Calculated properties

PBE+D3(BJ) predicts that silver tetrafluoroaurate (space group No. 140) (on the lattice of NaAuF4) has a hole mass (harmonic mean over directions) of 3.032 m_e.
As measured, CdSe (P63mc) has a hole mass of 0.6 m_e (density-of-states). As measured, CdSe (wurtzite, P63mc) has a melting point of 1513 K. r²SCAN gives zinc blende cadmium(II) selenide (space group No. 216) a hole mass (harmonic mean over directions) of 0.228 m_e and a melting point of 1351 K.
r²SCAN gives ilmenite sodium metaantimonate (space group No. 148) (-1% biaxial strain in the (0001) plane) (remark: doubtful) a hole mass (harmonic mean over directions) of 4.146 m_e.
GGA-PBE predicts that Pb2LaTaO6 (space group No. 25) (at 1.5 GPa) (remark: doubtful) has a hole mass (harmonic mean over directions) of 1.167 m_e.